When the MoCl4/H2O thermal ALD process for Mo on Mo(321) (doses: 10 Pa for 2 s then 100 Pa for 10 s, with 5 s purges) is calculated with a mean-field microkinetic model on optB88-vdW//rev-vdW-DF2 (worse than guessing on published processes) (remark: this model missed its lab check; every site acts as a step edge in the model; saturation is unsure, as dense layers rebuild the surface; etching; that may be false, as this functional puts deposition too far uphill), the net Mo GPC at 400 °C is -4.2 atoms/nm².